Compound & Symmetry & Case & Method & Remark & Result \\
\hline
baddeleyite-type hafnium oxide & - & ($\mathrm{V_{O}}$ + $\mathrm{F_{O}}$) complex, on the O site with 4 Hf neighbours at a mean 2.20 Å and the O site with 3 Hf neighbours at a mean 2.08 Å, net spin 1 μB at charge 0 and 0 μB at charge -1 & r2SCAN + one-dimensional multiphonon theory with HSE06 coupling & near or past the s-wave limit, so it only shows fast capture; such values missed their lab check badly, and real capture can be far faster & electron capture cross section by direct multiphonon emission at room temperature for the defect in charge state 0 3.9e-16 cm² \\
IGZO & #10 & ($\mathrm{V_{In}}$ + $\mathrm{Li_{Zn}}$) complex, with its cations ordered, on the In site with 6 O neighbours at a mean 2.19 Å, net spin 3 μB at charge +1 and 2 μB at charge 0 & DD-r2SCAN + one-dimensional multiphonon theory with HSE06 coupling & the same atoms are lower as another defect; from an extrapolated curve; such values missed their lab check badly, and real capture can be far faster & direct multiphonon hole capture cross-section at room temperature, charge state 0 1.9e-14 cm² \\